First-principles data

Q: What does r2SCAN+rVV10 give for epsilon-FeSi-type nickel monosilicide(0 0 1) (thickness t = 8.9 Å) (remark: doubtful: it includes the strain energy of another functional's geometry)?
A: The γ_surf is 1.2 J/m^2.

Q: What does DFT (r2SCAN) give for a Pb substitutional on In (next to 4 Ca, 2 Ga and 6 In) in Ca-In-Ga compound Ca2In5Ga (space group I4/mmm) (on 1 of 20 sublattice sites)?
A: The cell length a is 6.521 Å, the c is 9.406 Å, the mean distance between the dopant and its 12 nearest neighbours is 3.316 Å and the atomic volume change ΔΩ/Ω0 is 0.807 %.

Task: estimate the BLYP result for a vanadium substitutional on W (site 3 of 3) in W-Mo compound W5Mo (space group P4/mmm) (on 1 of 20 sublattice sites).
Answer: density of states within about 0.4 eV of the Fermi energy 0.528 states/eV per atom

Task: estimate the DFT-LDA result for a Cu substitutional on Mg in MgAgCl3 (magnesium silver chloride) (space group P-31m) (on 1 of 6 sublattice sites).
Answer: calculated widest DOS gap near the Fermi level EF 2.239 eV and calculated occupied-unoccupied gap 0.058 eV

Task: estimate the DFT (r2SCAN) result for a neutral W vacancy (4-fold site) in AgBiW2O8 (space group C2/m) (24-atom cell) (remark: doubtful: the cell isn't fully relaxed).
Answer: net spin magnetic moment per cell 2 μ_B and highest spin moment of any atom 0.431 μ_B

Q: What does MS-PBEl give for a Se substitutional on O (site 1 of 3) in keatite (silicon(IV) oxide) (space group P4_32_12) (on 1 of 24 sublattice sites) (remark: doubtful: it includes the strain energy of another functional's geometry)?
A: The substitutional energy is 4.3 eV.

Q: What does DFT-LDA give for a 2D slab of S3TeW2 (space group P2/m) (3-layer stack) (remark: doubtful)?
A: The electron affinity χ is 3.8 eV.

Task: estimate the LDA (VWN) result for Ni substituting for Cr in V7Cr (space group I4/mmm) (1 in 4).
Answer: density of states within about 0.4 eV of the Fermi energy 1.405 states/eV per atom

Q: What does hybrid DFT (HSE06) give for CdMgSSe(1 0 0) (space group Pmn2_1) (thickness t = 4.2 Å)?
A: The calculated lowest direct bandgap is 3.778 eV.

Task: estimate the DFT (r2SCAN) result for a (1 0 0) slab of Cs5AuBr4 (cesium gold bromide) (space group I4/mmm) (thickness t = 10.2 Å).
Answer: γ_surf 0.2 J/m^2

Task: estimate the DFT (PBEsol) result for a (1 1 0) slab of Fe-Co compound Fe5Co4 (space group I4/mmm) (thickness t = 11.9 Å).
Answer: density of states within about 0.2 eV of the Fermi energy 0.824 states/eV per atom, spin polarisation near the Fermi level -56.70 % and highest spin moment of any atom 2.772 μ_B

Task: estimate the r2SCAN0 result for B1 gallium mononitride.
Answer: calculated widest DOS gap near the Fermi level EF 3.187 eV and calculated occupied-unoccupied gap 3.187 eV
Experimentally, GaN (P63mc) has a band gap of 3.39 eV (bulk).

Q: What does vdW-DF3-opt2 give for the Hf-Zr-Sc-Al compound Hf4ZrSc3Al12 (space group P1)?
A: The density of states within about 0.4 eV of the Fermi energy is 0.659 states/eV per atom.

Q: What does hybrid DFT (HSE06) give for a (11-20) slab of YZrB4 (yttrium zirconium boride) (space group P6/mmm) (thickness t = 8.0 Å)?
A: The calculated band gap is 0.0 eV.

Task: estimate the MS-B86bl result for a neutral O interstitial in Ba3Ti2SnO9 (space group Cmm2) (30-atom cell, from the pure elements) (remark: doubtful: it includes the strain energy of another functional's geometry).
Answer: formation energy E_f 1.9 eV

Task: estimate the hybrid DFT (HSE06) result for Bi substituting for Se in KAgCdSe2 (space group P-1) (1 in 12).
Answer: cell length a 5.935 Å, b-axis length 7.229 Å, c 7.379 Å, mean distance between the dopant and its 3 nearest neighbours 2.897 Å and atomic volume change ΔΩ/Ω0 0.996 %